Within DFT-r2SCAN, LaBiAl2O6 (010) in Cmc21 is found to have an E_surf of 1.43 J m-2.